Relaxed structures from a DFT study of an O vacancy near the interface of orthorhombic HfO2(100) on amorphous Al2O3

They can include metastable forms and reference structures, such as a clean host or a free molecule. Learned potentials proposed many of the starting structures, and made any amorphous part.

A periodic cell (Al108Hf100O361, charge -1, net moment 1 μB), relaxed in HSE06:
569
Lattice="11.312 11.2991 0 -11.2096 11.2991 0 0 0 24.4026" pbc="T T T"
O 7.14 15.24 0.048
O -7.648 8.15 0.112
O 3.601 8.151 0.114
O -3.758 8.646 0.095
O 7.481 8.68 0.147
O -6.767 10.728 0.086
O 4.49 10.728 0.083
O -5.043 12.906 0.102
O 6.246 12.866 0.106
O -4.13 15.259 0.083
O -2.635 17.415 0.109
O 1.387 3.397 0.168
O -2.67 6.086 0.162
O 1.438 14.698 0.154
O -6.545 15.759 0.236
O 4.729 15.765 0.235
O -1.219 10.051 0.368
O -1.16 21.332 0.382
O -0.172 6.465 0.527
O -9.438 10.96 0.522
O 1.809 10.962 0.521
O -2.31 13.456 0.453
O 9.003 13.482 0.486
O -0.133 17.748 0.501
Hf 6.408 11.021 0.933
Hf -4.874 11.096 0.943
Hf 4.183 17.663 1.049
Hf -2.429 4.236 1.138
Hf 4.145 6.364 1.055
Hf -9.295 12.957 1.13
Hf 1.942 12.96 1.121
Hf -2.372 15.601 1.118
Hf -0.206 8.332 1.217
Hf -0.152 19.6 1.225
Hf 1.072 5.068 1.416
Hf 1.108 16.368 1.415
Hf -3.736 7.192 1.497
Hf -8.014 9.701 1.462
Hf 3.237 9.699 1.453
Hf -1.392 11.926 1.536
Hf 9.897 11.922 1.55
Hf 5.572 14.312 1.46
Hf -5.66 14.373 1.483
Hf -3.645 18.432 1.59
O -7.433 13.091 1.826
O 3.808 13.104 1.817
O -3.126 10.885 1.956
O 8.15 10.938 1.97
O -0.658 4.035 2.077
O 1.534 8.563 2.073
O -0.61 15.307 2.051
O 1.591 19.874 2.062
O 5.913 6.122 2.224
O -5.358 6.159 2.223
O -1.84 7.903 2.404
O -1.796 19.158 2.42
O 0.437 1.145 2.487
O 2.796 5.635 2.521
O -6.172 10.202 2.461
O 5.053 10.204 2.452
O 0.469 12.447 2.475
O 2.85 16.926 2.511
O 7.346 14.704 2.551
O -3.857 14.786 2.594
O -7.41 7.971 2.717
O 3.859 7.969 2.717
O -5.137 12.542 2.688
O 6.093 12.508 2.696
O 1.636 3.386 2.765
O -2.923 5.646 2.779
O -0.723 10.233 2.833
O 1.675 14.686 2.761
O -0.669 21.522 2.841
O 0.397 6.365 3.12
O -4.179 8.51 3.108
O 7.061 8.627 3.083
O -8.6 10.89 3.134
O 2.642 10.892 3.131
O 0.432 17.686 3.072
O -1.846 13.037 3.212
O 9.432 13.067 3.217
O -6.332 15.223 3.225
O 4.929 15.227 3.222
Hf -2.494 9.629 3.679
Hf 8.76 9.631 3.69
Hf 4.381 11.933 3.7
Hf -6.864 11.951 3.698
Hf -0.142 2.886 3.763
Hf -4.687 5.107 3.841
Hf 2.12 7.4 3.77
Hf -0.116 14.181 3.751
Hf -4.551 16.469 3.849
Hf 2.139 18.687 3.754
Hf -1.491 17.625 3.985
Hf 3.082 4.072 4.101
Hf -1.411 6.341 4.066
Hf -5.955 8.618 4.08
Hf 5.319 8.623 4.078
Hf -10.449 10.85 4.092
Hf 0.802 10.853 4.088
Hf 7.585 13.132 4.066
Hf -3.674 13.169 4.084
Hf 3.11 15.367 4.098
O 0.945 8.816 4.648
O -3.565 11.072 4.624
O 7.712 11.08 4.643
O -8.043 13.306 4.627
O 3.215 13.312 4.626
O -1.311 15.576 4.615
O 1.011 20.118 4.646
O -1.292 4.313 4.665
O -5.824 6.578 4.697
O 5.439 6.601 4.707
O 0.155 1.289 5.114
O 2.411 5.819 5.117
O -2.079 8.083 5.069
O -6.582 10.367 5.103
O 4.676 10.367 5.105
O 0.201 12.59 5.112
O 2.461 17.115 5.107
O -2.06 19.395 5.074
O -4.298 14.846 5.207
O 6.964 14.832 5.173
O -5.432 12.604 5.342
O 5.831 12.598 5.349
O 1.302 3.54 5.383
O -3.198 5.809 5.358
O -7.713 8.091 5.358
O 3.532 8.098 5.359
O -0.932 10.334 5.407
O 10.341 10.33 5.411
O 1.339 14.846 5.372
O -3.126 17.09 5.381
O -0.191 6.55 5.816
O -4.673 8.828 5.804
O 6.58 8.836 5.816
O -9.185 11.052 5.837
O 2.072 11.054 5.836
O -2.417 13.313 5.836
O 8.853 13.328 5.829
O 4.364 15.582 5.841
O -0.158 17.84 5.793
O -6.912 15.58 5.86
Hf -2.55 4.069 6.389
Hf 4.213 6.343 6.378
Hf -0.3 8.598 6.372
Hf -4.779 10.865 6.359
Hf 6.48 10.864 6.371
Hf -9.265 13.085 6.378
Hf 1.987 13.091 6.375
Hf -2.499 15.361 6.399
Hf 4.256 17.64 6.381
Hf -0.254 19.87 6.351
Hf 0.964 5.123 6.709
Hf -3.532 7.392 6.696
Hf -8.017 9.655 6.721
Hf 3.245 9.66 6.723
Hf -1.272 11.905 6.71
Hf 9.992 11.905 6.706
Hf -5.733 14.169 6.729
Hf 5.519 14.16 6.728
Hf 0.995 16.44 6.692
Hf -3.477 18.695 6.693
O -0.729 3.968 7.298
O -5.214 6.233 7.25
O 6.052 6.228 7.253
O 1.522 8.548 7.292
O -2.981 10.767 7.3
O 8.279 10.777 7.305
O -7.446 12.997 7.292
O 3.811 12.999 7.29
O -0.672 15.259 7.285
O 1.57 19.837 7.283
O 0.463 1.116 7.717
O 2.73 5.651 7.7
O -1.765 7.925 7.742
O 0.514 12.412 7.717
O 7.291 14.703 7.749
O 2.774 16.95 7.689
O -1.714 19.225 7.744
O -6.219 10.166 7.774
O 5.04 10.171 7.779
O -3.962 14.698 7.769
O 1.611 3.375 8.023
O -2.844 5.646 7.962
O -7.373 7.918 7.972
O 3.891 7.921 7.971
O -0.647 10.157 8
O -5.083 12.44 8.002
O 6.173 12.443 8.008
O 1.662 14.669 8.019
O -2.791 16.945 7.969
O -0.598 21.458 8.002
O 0.391 6.26 8.449
O 0.437 17.558 8.445
O -4.104 8.472 8.452
O 7.159 8.475 8.451
O -8.567 10.75 8.494
O 2.694 10.754 8.497
O -1.832 13.048 8.48
O 9.428 13.05 8.478
O -6.312 15.258 8.487
O 4.943 15.26 8.48
Hf -0.191 2.846 9.015
Hf -4.659 5.13 8.985
Hf 2.121 7.354 8.977
Hf -2.438 9.669 9.044
Hf 8.829 9.671 9.043
Hf -6.835 11.87 9.012
Hf 4.424 11.871 9.018
Hf -0.138 14.145 9.013
Hf -4.605 16.431 8.99
Hf 2.166 18.653 8.973
Hf 3.092 3.994 9.344
Hf -1.415 6.358 9.331
Hf -10.434 10.764 9.277
Hf 0.828 10.764 9.281
Hf 3.137 15.293 9.338
Hf -1.366 17.66 9.331
Hf -5.894 8.539 9.38
Hf 5.37 8.539 9.38
Hf -3.637 13.137 9.402
Hf 7.626 13.133 9.401
O -5.911 6.498 9.816
O 5.349 6.5 9.818
O 0.938 8.76 9.909
O -8.022 13.251 9.916
O 3.238 13.254 9.917
O 0.988 20.058 9.907
O -1.233 4.333 9.983
O -3.571 11.109 9.956
O 7.69 11.109 9.959
O -1.183 15.631 9.979
O 2.437 5.72 10.223
O 2.489 17.018 10.218
O 0.194 1.191 10.28
O 0.245 12.492 10.28
O -4.237 14.872 10.349
O 7.029 14.871 10.339
O -1.999 8.086 10.392
O -1.948 19.388 10.394
O -3.233 5.852 10.516
O -6.534 10.301 10.483
O 4.726 10.302 10.485
O -3.181 17.152 10.519
O -7.75 8.033 10.631
O 3.511 8.034 10.631
O -0.988 10.383 10.597
O 10.273 10.384 10.598
O 1.303 3.463 10.688
O -5.493 12.629 10.676
O 5.767 12.63 10.68
O 1.353 14.764 10.686
O -4.531 8.848 11.001
O 6.728 8.849 11.004
O -0.197 6.583 11.174
O -9.164 10.881 11.178
O 2.096 10.884 11.177
O -2.367 13.318 11.154
O 8.894 13.317 11.154
O -6.88 15.527 11.214
O 4.384 15.527 11.211
O -0.144 17.883 11.173
Hf -9.336 12.857 11.487
Hf 1.923 12.859 11.488
Hf -2.668 4.138 11.624
Hf 4.082 6.261 11.599
Hf -0.248 8.707 11.62
Hf -2.617 15.438 11.625
Hf 4.133 17.559 11.596
Hf -0.196 20.007 11.62
Hf -4.77 10.812 11.669
Hf 6.492 10.813 11.672
Hf 0.796 5.028 11.876
Hf -3.423 7.38 11.936
Hf 0.847 16.329 11.874
Hf -3.371 18.68 11.938
Hf -7.882 9.51 12.087
Hf 3.378 9.511 12.087
Hf -1.237 11.906 12.139
Hf 10.025 11.905 12.139
Hf -5.886 14.029 12.178
Hf 5.373 14.03 12.179
O -5.38 6.78 12.331
O 5.881 6.779 12.332
O -0.858 4.087 12.636
O -0.805 15.388 12.635
O 2.356 5.9 12.708
O -2.867 10.631 12.666
O 8.394 10.63 12.666
O -7.808 13.26 12.724
O 3.453 13.26 12.723
O 2.408 17.198 12.706
O 1.49 8.499 12.763
O 1.542 19.798 12.763
O 0.402 1.623 12.898
O 0.453 12.923 12.898
O -4.121 14.679 12.943
O 7.14 14.68 12.943
O -2.957 5.679 13.072
O -1.62 8.052 13.094
O -0.204 10.304 13.08
O -2.907 16.979 13.072
O -1.569 19.351 13.094
O -0.152 21.603 13.082
O -6.069 9.778 13.16
O 5.19 9.781 13.161
O -5.115 12.221 13.168
O 6.149 12.223 13.172
O -7.457 7.684 13.394
O 3.803 7.686 13.393
O -3.899 8.213 13.809
O 7.361 8.213 13.812
O -1.86 1.934 13.889
Al -0.328 2.95 13.922
O 1.365 3.857 13.87
Al -5.653 7.753 13.871
Al 5.607 7.751 13.872
O -8.407 10.403 13.873
O 2.852 10.405 13.872
O -1.808 13.235 13.888
Al -0.277 14.25 13.922
O 1.418 15.153 13.875
Al 2.103 7.133 14.017
Al -2.616 9.47 14.041
Al 8.646 9.47 14.041
Al 2.154 18.434 14.016
O -6.805 15.062 14.117
O 4.457 15.064 14.113
Al 1.185 9.876 14.162
Al -8.33 14.172 14.154
Al 2.933 14.172 14.154
Al 1.237 21.177 14.164
Al -3.31 14.005 14.332
Al 7.95 14.005 14.332
O 0.314 6.337 14.434
O 0.367 17.638 14.431
Al -3.596 5.704 14.716
Al -1.121 7.322 14.701
Al -3.547 17.006 14.716
Al -1.071 18.621 14.702
O -5.346 6.047 14.782
O 5.911 6.047 14.782
Al -4.839 11.625 14.793
Al 6.424 11.627 14.796
Al -7.065 9.913 14.977
Al 4.197 9.914 14.973
Al 4.461 5.132 15.183
O -3.51 10.508 15.226
O 7.753 10.509 15.225
Al 4.513 16.433 15.178
O 2.752 5.789 15.328
O 1.578 8.391 15.263
O 2.805 17.089 15.328
O 1.63 19.691 15.263
O -3.179 4.11 15.398
Al 0.973 4.934 15.375
O -1.261 9.014 15.364
O -3.131 15.411 15.393
Al 1.024 16.236 15.373
O -1.209 20.313 15.364
O -6.02 8.484 15.464
O 5.239 8.485 15.463
O -4.239 13.099 15.462
O 7.022 13.102 15.466
O -8.9 13.405 15.528
O 2.377 13.396 15.528
O -0.482 3.832 15.568
O -10.495 10.94 15.605
O 0.766 10.939 15.603
O -0.433 15.137 15.566
O -2.369 6.572 15.706
O -2.318 17.869 15.707
O -6.215 11.285 15.771
O 5.047 11.284 15.773
O -8.038 9.913 16.5
O 3.221 9.915 16.495
Al -9.575 12.203 16.492
Al 1.7 12.193 16.488
Al -1.909 3.948 16.646
Al -0.29 9.922 16.554
Al -1.863 15.259 16.64
Al -0.239 21.222 16.556
O 4.422 4.861 16.937
Al 2.206 8.611 16.919
Al -3.089 10.259 16.92
Al 8.173 10.257 16.919
O 4.476 16.158 16.931
Al 2.257 19.91 16.92
Al -5.173 8.108 16.972
Al 6.086 8.105 16.969
O 1.16 5.217 17.198
Al -3.911 13.28 17.154
Al 7.351 13.276 17.159
O 1.212 16.519 17.195
O -2.216 2.3 17.282
O -3.439 8.588 17.292
O 7.819 8.587 17.289
O -2.164 13.605 17.266
O -4.638 6.426 17.412
O -1.491 10.846 17.413
O 9.768 10.841 17.415
O -4.591 17.726 17.409
Al 2.91 5.644 17.457
Al -6.933 10.971 17.462
Al 4.331 10.963 17.462
Al 2.963 16.943 17.452
Al -2.732 6.851 17.632
Al -2.687 18.153 17.639
O 0.449 1.365 17.744
O 3.093 7.362 17.741
O -3.951 11.589 17.719
O 7.307 11.584 17.719
O 0.511 12.665 17.734
O 3.144 18.661 17.742
O 0.722 9.146 17.783
O -8.426 11.958 17.828
O 2.841 11.951 17.832
O 0.772 20.444 17.784
O -5.932 9.39 17.896
O 5.325 9.384 17.893
O -4.791 14.508 17.867
O 6.47 14.501 17.882
Al -5.3 16.137 17.903
Al 5.963 16.133 17.895
O -2.282 5.058 17.966
O -2.24 16.36 17.964
O -0.974 7.146 18.228
Al -1.152 12.47 18.213
Al 10.1 12.457 18.242
O -0.924 18.442 18.231
Al 0.209 5.844 18.565
Al 0.264 17.143 18.565
O -6.177 11.588 18.991
O 5.086 11.573 18.998
Al -9.573 12.398 19.148
Al 1.688 12.391 19.147
O 3.101 5.34 19.279
Al 0.045 8.323 19.279
O 3.149 16.636 19.274
Al 0.092 19.622 19.28
Al -4.342 11.413 19.435
Al 6.925 11.408 19.435
O 1.214 6.989 19.456
O 1.264 18.29 19.457
Al -6.276 9.211 19.584
Al 4.988 9.211 19.584
O 1.674 2.854 19.719
O -3.306 6.784 19.706
Al 3.052 7.232 19.737
O 1.723 14.146 19.713
O -5.377 16.226 19.669
O 5.875 16.224 19.659
O -3.261 18.094 19.698
Al 3.101 18.53 19.734
O -1.099 2.135 19.769
O -0.445 4.745 19.77
O -6.284 7.469 19.843
O 4.976 7.47 19.847
O -8.052 9.183 19.816
O 3.211 9.183 19.813
O -1.052 13.418 19.754
O -0.395 16.033 19.756
Al -2.253 5.135 19.944
O 8.825 11.498 19.946
Al -2.202 16.435 19.933
O 0.528 11.147 19.951
O -10.73 11.155 19.955
O -2.459 11.487 19.962
O -1.472 8.879 20.12
O -1.424 20.184 20.118
Al 3.047 3.884 20.229
Al 3.096 15.177 20.22
O -3.18 3.704 20.303
Al -4.979 6.442 20.325
Al 6.283 6.448 20.339
O -4.856 9.989 20.337
O 6.423 9.976 20.331
O -4.433 12.927 20.343
O 6.84 12.921 20.343
O -6.774 14.134 20.332
O 4.484 14.122 20.309
O -3.122 15 20.295
Al 0.093 3.213 20.403
Al -6.78 12.382 20.431
Al 4.475 12.371 20.43
Al 0.138 14.502 20.391
O -8.463 11.863 20.493
O 2.793 11.858 20.496
Al -4.956 14.677 20.489
Al 6.297 14.668 20.462
Al -1.048 10.561 20.642
Al -2.646 13.281 20.611
Al 8.621 13.287 20.618
Al -9.21 10.218 20.728
Al 2.051 10.211 20.73
Al 10.223 10.558 20.652
O 0.82 8.916 20.956
O 0.868 20.222 20.954
Al -2.388 7.678 21.13
Al -2.342 18.983 21.129
O -1.919 17.285 21.536
O -1.978 5.979 21.56
O 3.026 7.159 21.784
O 3.078 18.458 21.783
O 2.511 4.292 21.92
O -6.229 11.601 21.948
O 5.041 11.59 21.941
O 2.566 15.587 21.913
O -3.55 8.695 22.019
O 7.713 8.695 22.04
O 0.224 2.761 22.107
O -4.868 6.232 22.06
Al 6.319 10.243 22.087
Al -4.958 10.264 22.092
O 0.275 14.052 22.095
O -4.796 17.542 22.071
O -4.977 14.807 22.295
O 6.249 14.796 22.274
O 0.469 6.337 22.434
Al 0.278 8.091 22.395
O -8.495 10.074 22.404
O 2.774 10.067 22.401
O 10.265 10.549 22.4
O -1.005 10.55 22.391
O -2.497 13.354 22.372
O 8.76 13.358 22.386
O 0.522 17.636 22.418
Al 0.33 19.39 22.393
O -5.985 8.863 22.53
O 5.287 8.856 22.543
Al 2.13 5.894 22.638
Al 2.177 17.189 22.63
Al -7.683 8.53 22.791
Al 3.59 8.525 22.793
Al 1.794 2.985 22.907
O -1.433 7.973 22.88
Al 1.843 14.277 22.895
O -1.379 19.273 22.871
Al -4.696 7.753 23.094
Al 6.583 7.753 23.144
Al -7.576 11.447 23.1
Al 3.691 11.442 23.093
Al -1.238 5.991 23.288
Al -1.197 17.294 23.264
Al -1.108 2.469 23.405
Al 8.803 9.541 23.414
Al -2.453 9.555 23.39
O -3.866 10.84 23.389
O 7.408 10.844 23.376
O -8.479 12.908 23.398
O 2.783 12.903 23.387
Al -3.905 13.782 23.424
Al -1.063 13.772 23.393
Al 7.314 13.768 23.382
Al -5.178 16.269 23.402
Al 6.078 16.257 23.393
O -1.21 15.52 23.744
O -1.253 4.218 23.772
O 0.811 8.916 23.82
Al 0.256 10.658 23.795
O 0.868 20.2 23.827
Al 0.312 21.943 23.803
O -0.148 1.102 24.219
O -0.101 12.415 24.216
O 5.861 6.645 24.31
O -5.372 6.658 24.31
O 2.423 5.822 24.36
O 2.472 17.122 24.354
